{"compound": "MgPdF6", "space_group": "R-3", "system": "Mg-site Na, 1 out of 4", "method": "r2SCAN+rVV10", "total spin moment ms of the cell [Bohr magnetons]": 1, "max. atomic spin moment ms [Bohr magnetons]": 0.124}
{"compound": "β-tellurium trioxide", "system": "Te-site Ta, 25% Ta doping", "method": "mBEEF", "total spin moment ms of the cell [Bohr magnetons]": 1, "max. atomic spin moment ms [Bohr magnetons]": 0.134}
{"compound": "ilmenite-type zinc metagermanate", "system": "Zn-site Au, 1 out of 8", "method": "r²SCAN", "total spin moment ms of the cell [Bohr magnetons]": 0.999, "max. atomic spin moment ms [Bohr magnetons]": 0.534}
{"compound": "SnPt2O6", "system": "neutral missing Pt atom in a sheet, 27-atom simulation cell", "method": "PBEsol", "total spin moment ms of the cell [Bohr magnetons]": 0.000, "max. atomic spin moment ms [Bohr magnetons]": 0.348}